First-principles data

compound & symmetry & system & functional & result \\
\hline
Cu$_{5}$Na$_{3}$O$_{4}$ & Cm & neutral vacant O site (Va$_\text{O}$) (next to 2 Cu), 24-site supercell & PBE0 & calculated widest gap in the density of states around E$_{F}$ 2.386 eV; calculated E$_{gap}$ (HOMO-LUMO) 2.386 eV \\
pyrite-type MgO$_{2}$ & - & neutral Li interstitial defect (Li$_\text{i}$), 24-site supercell & DFT (r2SCAN) & max. displacement of host atoms 0.263 Å \\